Calculated properties

hexagonal YAuGe (P63mc, no. 186); MACE-MPA-0 (machine-learned potential) (remark: without LO-TO splitting); highest optical phonon frequency at Γ: 188 cm^-1